Calculated properties

| crystal | case | method | Ta–N distance (bond broken in the reaction) [Å] | bond order (Mayer) of the Ta–N bond broken on going from reactants to products | Si–H distance (bond broken in the reaction) [Å] | bond order (Mayer) of the Si–H bond broken on going from reactants to products | tantalum–hydrogen distance for the bond that the reaction forms [Å] | Mayer bond order of the Ta–H bond formed in the reaction |
|---|---|---|---|---|---|---|---|---|
| the reactant complex of the gas-phase ligand exchange Ta((CH3)3CN)(N(CH3)2)3 + SiH2Cl2 → TaH((CH3)3CN)(N(CH3)2)2 + SiHCl2N(CH3)2 | singlet | ωB97X-D3(BJ) | 2.19 | 0.55 | 1.48 | 0.92 | 3.38 | 0.03 |